According to PBE, Ca2O6TiZr (Amm2, #38) (on the lattice of Sr2ZrTiO6) has a nearest-neighbor distance averaged over all atoms of 2.033 Å and a mean distance between the calcium site and the 12 closest atoms of 2.892 Å. According to PBE, rutile HfO2 (P42/mnm, #136) has a hole effective mass m_h* harmonically averaged over directions of 1.895 m0. According to PBEsol, a sheet of Bi4Sb2Te9 has an electron affinity χ of 4.42 eV. According to LDA, L12 Ni3Pt (Pm-3m) has an electronic density of states near the Fermi level (within about 0.2 eV) of 1.748 states/eV per atom, an average Fermi velocity of 2.438 10⁵ m/s, a degree of spin polarisation around E_F of -46.83 % and a largest local magnetic moment (spin contribution) of 0.535 μB. At the LDA level, NiSi (Pmmn, #59) (-0.75% uniaxial strain along [100]) shows a minimum optical phonon frequency ω_min at the Γ point (imaginary modes negative) of 178.7 1/cm. According to SevenNet-l3i5 (machine-learned potential), monoclinic BaBiO3 (C2/m, #12) has an enthalpy of formation of -1.82 eV/atom. At the GFN1-xTB (tight binding) level, MoSSe (P-6m2, #187) (-0.75% biaxial strain in the (0001) plane) (remark: doubtful: it relaxed to a cell whose proportions differ from the given one's by over 8%) shows a strain energy E_s of 1.140 meV/atom and a ⟨σ_∥⟩ (tension positive) of -1.302 GPa. According to PBE+D3(BJ), WMoTe4 (P21/m) (+3.6% uniaxial strain along [100]) has a strain energy E_s of 12.48 meV/atom and an axial stress under uniaxial loading (tensile positive) of 4.438 GPa. At the LAK level, FeMnPd5Pt (Pmmm, #47) shows a magnetic moment of 1.18 μB/atom. According to PBE, BiMn2Sb (P-6m2, #187) has an electronic density of states near the Fermi level (within about 0.2 eV) of 0.538 states/eV per atom, an average Fermi velocity of 4.959 10⁵ m/s, a degree of spin polarisation around E_F of 0.78 % and a largest local magnetic moment (spin contribution) of 3.419 μB. At the MACE-MPA-0 (machine-learned potential) level, CoIrSi2 (P21, #4) shows a shear modulus (VRH average) of 109.0 GPa and a Young's modulus (Voigt–Reuss–Hill average) of 287.9 GPa. According to rSCAN, Al6As6GaN (Cm, #8) (remark: doubtful) has an electron effective mass m* of 0.56 m0. According to rev-vdW-DF2, C5GeSi5Sn (P3m1, #156) (+1.2% biaxial strain in the (0001) plane) has a theoretical E_gap of 0.00 eV. According to PBE+U, Bi2Eu2Pb (Ibam, #72) has a mean atomic volume of 40.0 Å3/atom. At the Tersoff (force field) level, GeSi9 (R3m) (+0.8% uniaxial strain along [0001]) shows a mean atomic volume of 20.4 Å3/atom. According to PET-OMat-S (machine-learned potential), As3Ga4 (R-3m, #166) has a minimum optical phonon frequency ω_min at the Γ point (imaginary modes negative) of 26.41 1/cm.